According to ωB97X-D3(BJ), the reactant complex of the gas-phase reaction Hf(CH3)2Cp2 + SiF(OH)(OSiH3)2 → Hf(OSiF(OSiH3)2)(CH3)Cp2 + CH4 (singlet; second reactant: a molecular model of a silanol beside a fluoride; surface modeled: silica) has a d(H–C) for the bond formed by the reaction of 2.11 Å and a bond order (Mayer) of the H–C bond formed on going from reactants to products of 0.11.
At the ωB97X-D3(BJ) level, the transition state of the gas-phase reaction Hf(MeCp)2(CH3)2 + SiH3NHSiH3 → Hf(N(SiH3)2)(MeCp)2(CH3) + CH4 (singlet path; second reactant: a molecular model of an imide bridge; surface modeled: silicon nitride) shows an interatomic distance R(H-C) of the incipient bond of 1.45 Å and a Mayer's bond order for the nascent hydrogen-carbon bond of 0.45.
At the ωB97X-D3(BJ) level, the saddle point for the gas-phase MoO₂I₂ + HCHO → Mo(HCOO)(OH)I₂ addition (step 1 of 2 along the singlet reaction coordinate) shows a scissile H–C bond distance of 1.10 Å, a bond order (Mayer) of the H–C bond broken on going from reactants to products of 0.93, a d(H–O) for the bond formed by the reaction of 2.26 Å, a bond order (Mayer) of the H–O bond formed on going from reactants to products of 0.00, a d(C–O) for the bond formed by the reaction of 3.21 Å and a bond order (Mayer) of the C–O bond formed on going from reactants to products of 0.00.